Calculated properties

## hexagonal Y3NiSn5 (space group P-62m, #189)
MACE-MPA-0 (machine-learned potential) results
energy of formation: -0.6 eV/atom

## trigonal CaLaPd2As2 (space group P-3m1, #164)
PBEsol results
energy of formation: -1.1 eV/atom